First-principles data

hexagonal Zr (10-10) grown on cubic In2O3 (100) was studied in r²SCAN+rVV10, where its closest atomic contact across the interface equals 1.97 Å. F-43m NiMnSb(111) on P-3m1 Er2O2Se(0001) was studied in r²SCAN+rVV10, where its closest atomic contact across the interface equals 2.10 Å and its potential step due to the interface dipole equals 0.341 eV. Within r²SCAN+rVV10, Fm-3m LaSb(100) on C2/c Y2SiO5(10-1) is found to have a closest atomic contact across the interface of 2.41 Å and a potential step due to the interface dipole of 0.416 eV. Within r²SCAN+rVV10, C49 ZrSi2 (010) grown on monoclinic Ba2ZnO3 (001) is found to have a closest atomic contact across the interface of 1.99 Å and a potential step due to the interface dipole of 1.60 eV. rock-salt InTe (110) grown on chalcopyrite CuAlTe2 (110) was studied in r²SCAN+rVV10, where its closest atomic contact across the interface equals 2.64 Å and its potential step due to the interface dipole equals -0.256 eV. cubic Nb3Pt (110) grown on monoclinic ZrS3 (001) was studied in r²SCAN+rVV10, where its closest atomic contact across the interface equals 2.38 Å and its potential step due to the interface dipole equals -0.887 eV. R-3m B6O(01-12) on P3221 SiO2(10-10) was studied in r²SCAN+rVV10, where its closest atomic contact across the interface equals 1.41 Å. orthorhombic SrZnO2 (001) grown on cubic C (111) was studied in r²SCAN+rVV10, where its closest atomic contact across the interface equals 1.38 Å. Within r²SCAN+rVV10, Fm-3m Ag(100) on Pm-3m BaSnO3(100) is found to have a closest atomic contact across the interface of 2.42 Å and a potential step due to the interface dipole of -0.0146 eV. Fm-3m Ir(111) on R-3m Sr3P2O8(0001) was studied in r²SCAN+rVV10, where its closest atomic contact across the interface equals 2.98 Å and its potential step due to the interface dipole equals 2.18 eV. rhombohedral Ni3S2 (10-11) grown on orthorhombic GaO2H (100) was studied in r²SCAN+rVV10, where its closest atomic contact across the interface equals 2.46 Å and its potential step due to the interface dipole equals 0.359 eV. fcc Pb (111) grown on orthorhombic SrH2 (001), lattice match 4 was studied in r²SCAN+rVV10, where its closest atomic contact across the interface equals 2.25 Å and its potential step due to the interface dipole equals 1.04 eV. rhombohedral LaAlO3 (01-12) grown on tetragonal CaMoO4 (001) was studied in r²SCAN+rVV10, where its closest atomic contact across the interface equals 2.25 Å. Within r²SCAN+rVV10, cubic BaMoO3 (111) grown on rhombohedral MgPdF6 (0001) is found to have a closest atomic contact across the interface of 1.92 Å and a potential step due to the interface dipole of -4.18 eV. cubic FeCo (110) grown on monoclinic TiS3 (001) was studied in r²SCAN+rVV10, where its closest atomic contact across the interface equals 2.11 Å and its potential step due to the interface dipole equals -0.0239 eV. Within r²SCAN+rVV10, hexagonal Mo2GaC (0001) grown on hexagonal SrAgP (10-10) is found to have a closest atomic contact across the interface of 2.38 Å and a potential step due to the interface dipole of 1.15 eV.